Formula & Space group & Method & Plasmonic quality factor −ε$_1$/ε$_2$ at 350 nm & R(350 nm) [%] & Difference in reflectivity between polarization directions at a wavelength of 350 nm [points] \\
\hline
HfTe & P-6m2 & r²SCAN+rVV10 & 0.00 & 37 & 5 \\